First-principles data

indium sulphide (In2S3) in Pbam, No. 55
functional: r2SCAN+rVV10
mean atoms-in-molecules (AIM) charge on In: 1.36 e
mean atoms-in-molecules (AIM) charge on S: -0.91 e